bare Cu(100) substrate, ordered monolayer of the phosphonic acid C10H6F17O3P (R-PO(OH)2 → RPO3* + H2, R = 1H,1H,2H,2H-perfluorodecyl), 1-molecule cell, 2.25 molecules/nm² by rev-vdW-DF2 → number of gauche dihedrals in the tail chains 0 per cell, average number of bonds formed with the substrate 4 per molecule, mean bond length between adsorbate O and surface Cu 1.98 Å
clean alpha-Al2O3 (0001), ordered monolayer of the carboxylic acid C5H10O2 (R-COOH → RCOO* + H*, R = butyl, H* on a surface anion), 1-molecule cell, 2.56 molecules/nm² by rev-vdW-DF2 → number of gauche dihedrals in the tail chains 0 per cell, average number of bonds formed with the substrate 1 per molecule, adsorbate oxygen to surface aluminum bond length 1.80 Å